Task: estimate the PBEsol result for InGaAl2Sb4 (space group P3m1) (-3% biaxial strain in the (0001) plane).
Answer: lattice constant a 4.272 angstrom, lattice parameter c 14.71 angstrom, crystallographic density Dx 5.181 g/cm^3, avg. NN distance rNN 2.646 angstrom, shortest bond length from Sb to its first coordination sphere 2.629 angstrom and d_max from Sb to its first coordination shell 2.799 angstrom

Task: estimate the PBE result for Co₈K₄Sn (space group C2/m, No. 12).
Answer: lattice constant a 19.50 angstrom, b lattice parameter 5.830 angstrom, lattice parameter c 10.07 angstrom and angle between the a and c axes of the conventional cell 101.1 deg

Task: estimate the PBEsol result for Co₆InN₂Sc (space group P4/mmm, No. 123).
Answer: lattice constant a 3.784 angstrom, lattice parameter c 7.583 angstrom, crystallographic density Dx 8.278 g/cm^3 and avg. NN distance rNN 2.047 angstrom

Task: estimate the r2SCAN result for Mg4GeSiO8 (space group P3m1) (-0.8% uniaxial strain along [0001]).
Answer: lattice constant a 5.967 angstrom, lattice parameter c 4.817 angstrom, crystallographic density Dx 3.644 g/cm^3, avg. NN distance rNN 1.799 angstrom, shortest bond length from Si to its first coordination sphere 1.621 angstrom and d_max from Si to its first coordination shell 1.655 angstrom